Calculated properties

* bare Ru(0001), reaction [C6H17N2Si]* + Ru(PhEt)(Et-chd) → [C6H17N2Si]Ru(PhEt)* + Et-chd (Ru(PhEt)(Et-chd) = (1-ethyl-1,4-cyclohexadiene)(ethylbenzene)ruthenium) at a full inhibitor layer of bis(dimethylamino)dimethylsilane (bound by SiMe2(NMe2)2 → SiC6H17N2* + ½ H2; 1.9 per nm²), 1.57 nm² cell: optB88-vdW//r²SCAN+rVV10 (remark: not checked against measurements; the separated products may be too high) E(separated products) − E(separated reactants) 1.77 eV